crystal & symmetry & system & theory & remark & result \\
\hline
bixbyite diindium trioxide & - & gallium dopant on an indium site complexed with a vacancy on the indium sublattice (GaIn–VIn), in the lowest form on its migration path & DFT-HSE06 & a rival form or path lies close; not checked against measurements & lowest of the three principal elastic dipole components, charge -3, Fermi level pinned to the VBM (positive = lattice dilation) -3.9 eV; elastic dipole tensor, middle principal component, q = -3, E$_{F}$ at VBM, positive if the defect expands the lattice 0.6 eV; highest principal component of the elastic dipole tensor, P$_{max}$ (charge state -3, Fermi level at the valence band maximum, positive for expansion of the host) 1.1 eV \\
monoclinic HfO2 & P21/c & interstitial N, in the lowest form on its migration path & DFT-PBEsol & not checked against measurements & lowest of the three principal elastic dipole components, charge +3, Fermi level pinned to the VBM (positive = lattice dilation) 2.1 eV; elastic dipole tensor, middle principal component, q = +3, E$_{F}$ at VBM, positive if the defect expands the lattice 9.5 eV; highest principal component of the elastic dipole tensor, P$_{max}$ (charge state +3, Fermi level at the valence band maximum, positive for expansion of the host) 16.8 eV \\